At the DFT-r2SCAN level, YTaNi2Sn2 (space group Pmn21) shows an enthalpy of formation of -0.53 eV atom⁻¹.
According to DFT-r2SCAN, tetragonal BiGa4Au3Ca2 (space group P-4m2) has an enthalpy of formation of -0.49 eV atom⁻¹.
At the DFT-r2SCAN level, Zr6CuZn (space group Pm-3) shows an enthalpy of formation of -0.05 eV atom⁻¹.
According to DFT-r2SCAN, tetragonal IrRh4Ti5 (space group P4/mmm) has an enthalpy of formation of -0.82 eV atom⁻¹.
At the DFT-r2SCAN level, tetragonal In2TiHf (space group P4/mmm) shows an enthalpy of formation of -0.26 eV atom⁻¹.
At the DFT-r2SCAN level, tetragonal ZnTi2Zr (space group P4/mmm) shows an enthalpy of formation of -0.10 eV atom⁻¹.
According to r2SCAN+rVV10, monoclinic Ba3NI3 (space group C2/m) has an enthalpy of formation of -1.71 eV atom⁻¹.
According to DFT-r2SCAN, hexagonal Pd6LaP4 (space group P-6m2) has an enthalpy of formation of -0.66 eV atom⁻¹.
At the r2SCAN+rVV10 level, SrOsCl6 (space group R-3m) shows an enthalpy of formation of -1.45 eV atom⁻¹.
At the DFT-r2SCAN level, tetragonal ScCeO2Se (space group P4mm) shows an enthalpy of formation of -3.29 eV atom⁻¹.
At the r2SCAN+U level, monoclinic K3CrCO7P (space group P2_1/m) shows an enthalpy of formation of -2.21 eV atom⁻¹.
According to DFT-r2SCAN, Rh2WIn (space group P4/mmm) has an enthalpy of formation of -0.29 eV atom⁻¹.